| Formula | Space group | System | Theory | Result |
|---|---|---|---|---|
| Ti2WHfO8 | C2 | - | BEEF-vdW | electronic density of states near the Fermi level (within about 0.4 eV) 0.513 states/eV per atom; spin polarization near the Fermi level 61.52 %; maximum site-projected spin moment 0.732 Bohr magnetons |
| Pd9WMg2 | P4/mmm | - | TASK | electronic density of states near the Fermi level (within about 0.4 eV) 0.584 states/eV per atom |
| Pt2ScY | P2_1/m | Ta_Y center, 1 in 8 | DFT (LDA) | electronic density of states near the Fermi level (within about 0.4 eV) 0.550 states/eV per atom |
| TaMo15 | Pm-3m | neutral Ta-on-Mo antisite (site 1 of 4), 32-atom cell | vdW-DF3-opt1 | electronic density of states near the Fermi level (within about 0.4 eV) 0.584 states/eV per atom |